First-principles data

Al3In3Ga2N8 [Cm] was studied in r2SCAN (remark: doubtful: it includes the strain energy of another functional's geometry), where its mixing energy relative to In3GaN4 and Al3GaN4 in the Pm structure equals 58.16 meV/atom.